First-principles data

Calculations on the reaction O-H* + HfCp(NMe2)3 → O-Hf(C5H5)(NMe2)2* + HNMe2 (HfCp(NMe2)3 = (cyclopentadienyl)tris(dimethylamido)hafnium) at a full inhibitor layer of benzotriazole (bound by benzotriazole + OH* → C6H4N3* + H2O; 2.1 per nm²) on non-crystalline SiO2 with 4.1 surface OH groups per square nanometer (1.45 nm² cell, gas at 10 Pa) with transition-state theory on r2SCAN+rVV10 (remark: not checked against measurements; from a constrained structure, not a true saddle; one patch of a glass that a learned potential made; the slab has a lower form; the top may be a constrained point on the way into the layer; with estimated vibrations) yield a lg(r_net / s⁻¹) per site, competing pathways excluded, T = 150 °C of 2.9, a lg(r_net / s⁻¹) per site, competing pathways excluded, T = 250 °C of 1.7 and a lg(r_net / s⁻¹) per site, competing pathways excluded, T = 350 °C of 1.0.